Compound	Space group	Case	Theory	Remark	Result
C	Fd-3m	Zn on C's site, charge 0, spin 1, about C2v symmetry, nucleus: C with 3 C at 1.49 to 1.50 Å and 1 Zn at 1.84 Å, with the most spin, mean of 2 alike	r²SCAN on HSE06 geometries	in a test radical the isotropic part was over 25% off the all-electron value	A_iso(¹³C) 42.7 MHz; dipolar ¹³C hyperfine coupling constant T (A∥ = a_iso + 2T) 24.7 MHz
h-boron nitride	-	Be_B–C_B complex, at the measured lattice, charge -1, spin 1/2, about Cs symmetry, nucleus: C with 3 N at 1.36 to 1.42 Å, part of the defect and with the most spin	DD-PBE0 on HSE06 geometries	-	A_iso(¹³C) 76.4 MHz; dipolar ¹³C hyperfine coupling constant T (A∥ = a_iso + 2T) 63.8 MHz; integrated spin magnetization in the atom's Voronoi volume 0.512 electrons